When the ordered Rb0.5Li0.5Cl (100) surface in P4/nmm (11.8 Å thin film) is calculated with DFT (PBEsol), the E_surf is 0.2 J/m2.
We ran HSE06 hybrid DFT on the Cl3K2Tl (001) surface in Immm (13.3 Å thin film) and found that its calculated minimum direct energy gap is 4.827 eV.
When Mg on the Sn site (Mg(Sn)) in BiLa3Sn4 in I4/mcm (1 out of 16) is calculated with HSE06 hybrid DFT, the substitution energy E_sub is 0.1 eV.
We ran HSE12 on CoCu10Ru in Cm and found that its net spin moment is 0.3 μB per atom.